Calculated properties

Al4 Cu1 Ni4 Pt1 [Amm2, #38], (010) slab, film 5.7 angstroms in thickness / HSE06 / D(E) averaged from about 0.2 eV below to about 0.2 eV above EF 0.423 states/eV per atom
ordered Zr0.6Ti0.4N [Immm, #71], (010) slab, film 8.9 angstroms in thickness / PBEsol / D(E) averaged from about 0.2 eV below to about 0.2 eV above EF 0.478 states/eV per atom
Al2 Co1 Cu2 [I4mm, #107], (110) slab, film 8.4 angstroms in thickness / HISS / D(E) averaged from about 0.2 eV below to about 0.2 eV above EF 0.237 states/eV per atom / spin polarization near EF 13.08 % / highest spin magnetic moment among all atomic sites 1.901 Bohr magnetons
CaZnIn4, (110) film, about 13 Å thick (on the ordered crystal's own axes), with Li for the outermost Ca / r2SCAN / D(E) averaged from about 0.2 eV below to about 0.2 eV above EF 0.340 states/eV per atom
NbNi8 [I4/mmm] / optB86b-vdW+SOC / D(E) averaged from about 0.2 eV below to about 0.2 eV above EF 1.282 states/eV per atom / highest spin magnetic moment among all atomic sites 0.124 Bohr magnetons / largest absolute orbital contribution to an atom's magnetic moment 0.009 Bohr magnetons
Cu1 Nb2 [P4/nmm, #129], (001) slab, film 9.0 angstroms in thickness / HSE06 / D(E) averaged from about 0.2 eV below to about 0.2 eV above EF 0.772 states/eV per atom
C1 Hf1 Te1 Zr1 [P-3m1, #164], (11-20) slab, film 8.7 angstroms in thickness / HSE06 / D(E) averaged from about 0.2 eV below to about 0.2 eV above EF 0.492 states/eV per atom
NbRu3Ni2Al4 [Amm2], (010) surface, 4.2 Å film / r2SCAN-L (remark: doubtful) / D(E) averaged from about 0.2 eV below to about 0.2 eV above EF 0.723 states/eV per atom
Ga-III [I4/mmm] / MVS / D(E) averaged from about 0.2 eV below to about 0.2 eV above EF 0.352 states/eV per atom / ⟨vF⟩ 18.04 10⁵ m/s
Ti1 Zn3, (0001) surface slab, ca. 8 Å thick / PBEsol / D(E) averaged from about 0.2 eV below to about 0.2 eV above EF 0.875 states/eV per atom
P6 Sc5 Y1 [C2/m, #12], (010) slab, film 11.3 angstroms in thickness / vdW-DF / D(E) averaged from about 0.2 eV below to about 0.2 eV above EF 0.234 states/eV per atom
Ti5AuIn4 [P4/mmm], (110) surface, 8.3 Å film / PBEsol / D(E) averaged from about 0.2 eV below to about 0.2 eV above EF 1.258 states/eV per atom
Co2 Hf2 In1, (100) surface slab, film thickness ~7 Å, plane indexed on the ordered lattice / HSEsol / D(E) averaged from about 0.2 eV below to about 0.2 eV above EF 0.499 states/eV per atom
Hf1 Mo2 N3 [P6_322, #182], (10-10) slab, film 4.3 angstroms in thickness / rMS-RPBEl / D(E) averaged from about 0.2 eV below to about 0.2 eV above EF 0.598 states/eV per atom
Au1 Ba1 Sn3 [I4mm, #107], (100) slab, film 10.0 angstroms in thickness / r2SCAN (remark: doubtful) / D(E) averaged from about 0.2 eV below to about 0.2 eV above EF 0.292 states/eV per atom
Nb5 W2 [I4/mmm, #139], (100) slab, film 8.0 angstroms in thickness / PBEsol / D(E) averaged from about 0.2 eV below to about 0.2 eV above EF 1.012 states/eV per atom
Sc5CO5 [C2/m], (100) surface, 14.2 Å film / AM05 / D(E) averaged from about 0.2 eV below to about 0.2 eV above EF 0.348 states/eV per atom
Mo4 Pt1 Ta5 [P4/mmm, #123], (110) slab, film 9.1 angstroms in thickness / vdW-DF3-opt2 (remark: doubtful) / D(E) averaged from about 0.2 eV below to about 0.2 eV above EF 0.753 states/eV per atom
Ge1 Ti1 [Cmcm, #63], (001) slab, film 5.5 angstroms in thickness / vdW-DF2 / D(E) averaged from about 0.2 eV below to about 0.2 eV above EF 0.522 states/eV per atom
SrCa2Zn2Si2 [R-3m], (11-20) surface, 4.2 Å film / HSE12s / D(E) averaged from about 0.2 eV below to about 0.2 eV above EF 0.654 states/eV per atom
Ba1 Bi1 In3 [I4mm, #107] / OFR2 / D(E) averaged from about 0.2 eV below to about 0.2 eV above EF 0.422 states/eV per atom
ZrAuIn [P63mc], (11-20) surface, 11.4 Å film / HSE06 / D(E) averaged from about 0.2 eV below to about 0.2 eV above EF 0.529 states/eV per atom
NbPt6Ni2 [C2/m], (001) surface, 11.5 Å film / HSE06 / D(E) averaged from about 0.2 eV below to about 0.2 eV above EF 0.670 states/eV per atom
Ru2Co2NiAl5 [R-3m], (11-20) surface, 6.1 Å film / HSE06 / D(E) averaged from about 0.2 eV below to about 0.2 eV above EF 0.317 states/eV per atom
Ag2 Al1 In1 Sc4 [R-3m, #166] / r2SCAN / D(E) averaged from about 0.2 eV below to about 0.2 eV above EF 0.669 states/eV per atom
Ca1 Pb1 [P4/mmm, #123], (110) slab, film 15.1 angstroms in thickness / PBEsol / D(E) averaged from about 0.2 eV below to about 0.2 eV above EF 0.537 states/eV per atom
Cu1 La1 Mg1 [P-62m, #189], (10-10) slab, film 6.6 angstroms in thickness / PBEsol / D(E) averaged from about 0.2 eV below to about 0.2 eV above EF 0.963 states/eV per atom
I1 Pd1 Te1 [P4_2/mmc, #131], (001) slab, film 8.4 angstroms in thickness / r2SCAN / D(E) averaged from about 0.2 eV below to about 0.2 eV above EF 0.540 states/eV per atom
Te1 Y5 [P4/mmm, #123] / rev-vdW-DF2 / D(E) averaged from about 0.2 eV below to about 0.2 eV above EF 1.514 states/eV per atom
Pt3 Zn2, (0001) surface slab, ~11 Å slab cut parallel to {111} of the cubic parent structure, with Rh occupying the outermost Pt sites / WC / D(E) averaged from about 0.2 eV below to about 0.2 eV above EF 0.919 states/eV per atom
Ag1 Rh2 Sn2, (100) surface slab, thickness ≈ 11 Å, indices referred to the ordered cell, Pd substituted for the outermost Rh / HSE06 / D(E) averaged from about 0.2 eV below to about 0.2 eV above EF 0.360 states/eV per atom
Y4RuNi3 [P4/mmm], (110) surface, 9.5 Å film / PBEsol / D(E) averaged from about 0.2 eV below to about 0.2 eV above EF 0.711 states/eV per atom